DFT results

Calculations on the second intermediate in the aqueous cleavage of the Si-F bond of Si(OH)3-F by acid hydrolysis with H3O⁺ (6 further explicit waters, etchant at 1 mol/L, associative path; at this point: adduct) with ωB97M-V/SMD//B3LYP-D4 yield a Wiberg bond order (WBO) of the silicon–fluorine bond to the leaving group of 0.45, an intrinsic atomic orbital partial charge on the central silicon atom of 1.91 e and a q_IAO(leaving F) of -0.63 e.